Computed values

Task: estimate the DFT-PBEsol result for a neutral N antisite on the As site (N_As) in Al4NP2As (Cm) (32-atom supercell, referenced to the pure elements).
Answer: formation energy -0.4 eV

Task: estimate the r²SCAN+D3(BJ) result for a neutral B interstitial in InSb4Te7 (P-3m1) (36-atom cell, from the pure elements).
Answer: formation energy 2.2 eV

Q: What does DFT-r2SCAN give for a neutral vacancy on the N sublattice (V_N) (site 1 of 4) in ordered Ta0.25Nb1.75N (P3m1) (48-atom supercell, referenced to the pure elements)?
A: The formation energy is 3.3 eV.

Task: estimate the DFT-HSE06 result for a neutral Te-on-Cd antisite (site 7 of 7) in Cd7ZnSe5Te3 (P3m1) (48-atom cell, from the pure elements).
Answer: formation energy 2.8 eV

Task: estimate the r²SCAN+D3(BJ) result for a neutral vacancy on the Ca sublattice (V_Ca) (4-fold site) in Ca3NbN3 (Cmcm) (28-atom supercell, referenced to the pure elements).
Answer: formation energy 4.6 eV

Task: estimate the MACE-MPA-0 (machine-learned potential) result for a neutral As-on-S antisite (site 1 of 2) in La4GeAsS2 (P2/m) (32-atom cell, from the pure elements).
Answer: formation energy 1.5 eV

Task: estimate the DFT-r2SCAN result for a neutral Hf antisite on the Nb site (Hf_Nb) in Hf3NbC2Si2 (P3m1) (32-atom supercell, referenced to the pure elements).
Answer: formation energy -0.5 eV

Q: What does r²SCAN+rVV10 give for a neutral vacancy on the Ir sublattice (V_Ir) in IrCuIn4 (P4/mmm) (24-atom supercell, referenced to the pure elements)?
A: The formation energy is 1.0 eV.

Q: What does DFT-HSE06 give for a neutral vacancy on the Sn sublattice (V_Sn) (site 3 of 3) in Sn3Si4Ge7 (Imm2) (28-atom supercell, referenced to the pure elements) (remark: doubtful: it includes the strain energy of another functional's geometry)?
A: The formation energy is 3.0 eV.

Q: What does DFT-HSE06 give for a neutral vacancy on the Zn sublattice (V_Zn) (next to 2 Ni and 8 Zn) in HfNiZn11 (P-1) (26-atom supercell, referenced to the pure elements) (remark: doubtful: it includes the strain energy of another functional's geometry)?
A: The formation energy is 1.0 eV.

Q: What does DFT-r2SCAN give for a neutral S vacancy (site 3 of 8) in Cd3ZnS4 (Pm) (32-atom cell, from the pure elements)?
A: The formation energy is 3.1 eV.

Q: What does DFT-r2SCAN give for a neutral vacancy on the Sc sublattice (V_Sc) (10-fold site) in Sc2BiO (P4/nmm) (32-atom supercell, referenced to the pure elements)?
A: The formation energy is 1.1 eV.

Task: estimate the PET-MAD-S 1.6 (machine-learned potential) result for a neutral Sn vacancy (5-fold site) in Y2Pd4GaSn3 (P-4m2) (30-atom cell, from the pure elements).
Answer: formation energy 1.5 eV

Q: What does DFT-r2SCAN give for a neutral Al antisite on the P site (Al_P) (site 1 of 2) in Al3P2As (P3m1) (24-atom supercell, referenced to the pure elements) (remark: doubtful)?
A: The formation energy is 4.4 eV.

Task: estimate the optB88-vdW result for a neutral Bi antisite on the As site (Bi_As) in Pd5BiAs (P4/mmm) (28-atom supercell, referenced to the pure elements) (remark: doubtful: it includes the strain energy of another functional's geometry).
Answer: formation energy 2.1 eV

Q: What does DFT-r2SCAN give for a neutral Sc vacancy (14-fold site) in Sc4ZrO (P-1) (36-atom cell, from the pure elements)?
A: The formation energy is 2.2 eV.

Q: What does SG4 give for a neutral vacancy on the Cd sublattice (V_Cd) (next to 2 S and 2 Se) in ordered Cd0.6Zn0.4S0.6Se0.4 (Imm2) (30-atom supercell, referenced to the pure elements) (remark: doubtful: it includes the strain energy of another functional's geometry)?
A: The formation energy is 3.0 eV.

Task: estimate the DFT-r2SCAN result for a neutral vacancy on the Ta sublattice (v_Ta) (site 1 of 2) in HfTa2VC3 (R3m) (28-atom supercell, referenced to the pure elements).
Answer: formation energy 4.1 eV

Q: What does SOGGA give for a neutral vacancy on the Pt sublattice (V_Pt) (next to 2 Co, 6 Ni and 4 Pt) in CoPt6Ni5 (P4/mmm) (48-atom supercell, referenced to the pure elements) (remark: doubtful: it includes the strain energy of another functional's geometry)?
A: The formation energy is 2.3 eV.

Q: What does DFT (LDA) give for a neutral Zr antisite on the Hf site (Zr_Hf) in HfZr2S4Se2 (P-3m1) (63-atom supercell, referenced to the pure elements) (remark: doubtful: it includes the strain energy of another functional's geometry)?
A: The formation energy is 0.0 eV.

Q: What does MACE-MPA-0 (machine-learned potential) give for a neutral vacancy on the Hf sublattice (V_Hf) (site 2 of 3) in Sc3Hf5N8 (R-3m) (32-atom supercell, referenced to the pure elements)?
A: The formation energy is 2.8 eV.

Task: estimate the HSE06+D3(BJ) result for a neutral Te antisite on the S site (Te_S) (site 4 of 5) in ordered Hf0.5Zr0.5S1.25Te0.75 (P1) (24-atom supercell, referenced to the pure elements) (remark: doubtful: it includes the strain energy of another functional's geometry).
Answer: formation energy 1.2 eV

Q: What does DFT-PBEsol give for a neutral vacancy on the Ge sublattice (V_Ge) (next to 2 Ge and 8 Ti) in Ti4WGe3 (C2/c) (32-atom supercell, referenced to the pure elements) (remark: doubtful: it relaxed to a cell whose proportions differ from the given one's by over 8%)?
A: The formation energy is 3.2 eV.

Q: What does optB88-vdW give for a neutral Se antisite on the Hg site (Se_Hg) (site 3 of 3) in ordered Cd0.125Hg0.75Zn0.125Se (P-42m) (32-atom supercell, referenced to the pure elements) (remark: doubtful: it includes the strain energy of another functional's geometry)?
A: The formation energy is 1.4 eV.

Task: estimate the DFT-PBEsol result for a neutral Ru antisite on the Ni site (Ru_Ni) in Ru3NiAl4 (I4/mmm) (32-atom supercell, referenced to the pure elements).
Answer: formation energy 0.4 eV

Task: estimate the DFT-PBEsol result for a neutral vacancy on the Ni sublattice (V_Ni) in PdNi3GeSi3 (R3) (32-atom supercell, referenced to the pure elements).
Answer: formation energy 0.8 eV

Task: estimate the DFT-r2SCAN result for a neutral vacancy on the Sc sublattice (V_Sc) (next to 3 Ga and 4 Si) in Sc4Ga3Si (Pmm2) (32-atom supercell, referenced to the pure elements).
Answer: formation energy 3.5 eV

Q: What does SevenNet-l3i5 (machine-learned potential) give for a neutral vacancy on the Se sublattice (V_Se) in MgAl2Se4 (I-4) (56-atom supercell, referenced to the pure elements)?
A: The formation energy is 3.6 eV.

Q: What does MACE-MPA-0 (machine-learned potential) give for a neutral La-on-Pd antisite (site 3 of 3) in Ca3La3Pd4 (C2) (30-atom cell, from the pure elements)?
A: The formation energy is 2.9 eV.

Q: What does DFT-HSE06 give for a neutral vacancy on the Mg sublattice (V_Mg) (site 2 of 2) in ordered Mg0.4Cd0.2Zn0.4Se (P1) (30-atom supercell, referenced to the pure elements) (remark: doubtful: it includes the strain energy of another functional's geometry)?
A: The formation energy is 5.8 eV.

Q: What does DFT-HSE06 give for a neutral As vacancy (site 1 of 2) in La6BiAs3Te2 (P-1) (36-atom cell, from the pure elements) (remark: doubtful: it includes the strain energy of another functional's geometry)?
A: The formation energy is 4.2 eV.

Task: estimate the DFT-PBEsol result for a neutral H interstitial defect (H_i) in LaRhZn11 (P-1) (26-atom supercell, referenced to the pure elements).
Answer: formation energy 0.1 eV